- the reaction CH3CH2I* → CH2CH2I* + H* on Mo(110) precovered with 4.5 N(CH3)2 per nm², 1.12 nm² cell: optB88-vdW//rev-vdW-DF2 (remark: the same calculation in rev-vdW-DF2 missed its lab check on clean surfaces' barriers; the program warned about an electronic state; the layer rearranges into a higher form than its reference, and a lower one may exist; a lower path, on which other bonds change too, may exist; a reactant or product has no intact minimum) Ea from the adsorbed reactant 1.06 eV
- elimination of one N(CH3)2 ligand from surface-bound Al(N(CH3)2)2(cyclopentadienyl), leaving Al(N(CH3)2)(cyclopentadienyl)* and N(CH3)2* on the Al-terminated (100) face of RuAl: r²SCAN+rVV10//rev-vdW-DF2 (remark: the same calculation in rev-vdW-DF2 missed its lab check; an adsorbate's ring lies on the surface, and has nearly left its metal) Ea from the adsorbed reactant 0.96 eV